Computed values

## In3NTe3 [P-62m]
GGA-PBE results
density of states within about 0.2 eV of the Fermi energy: 0.595 states/eV per atom

## Hf<sub>3</sub>Zr<sub>2</sub>N<sub>5</sub> [Immm, orthorhombic], ε_[010] = -4.5%, uniaxial
rev-vdW-DF2 results
density of states within about 0.2 eV of the Fermi energy: 0.293 states/eV per atom

## ZrNbN<sub>2</sub> [P4/mmm, tetragonal], ε<sub>biax</sub> = -4.5% in the (001) plane
GGA-PBE results
density of states within about 0.2 eV of the Fermi energy: 0.354 states/eV per atom
average Fermi velocity: 9.479 10⁵ m/s

## MgPbSn [Fmmm]
r2SCAN meta-GGA results
density of states within about 0.2 eV of the Fermi energy: 0.462 states/eV per atom